DFT results

With SevenNet-0 (machine-learned potential), we obtain for K₂CuAuCl₆ in I4/mmm ((001)-plane biaxial strain: +1.5%, cell clamped out of plane) a total energy per atom referenced to zero strain of 0.787 meV per atom and an average in-plane stress (tensile positive) of 0.263 GPa. Calculations on TaNb2Mo2W6 in Cm with TASK yield a DOS within ~0.4 eV of E_F of 0.399 states/eV per atom.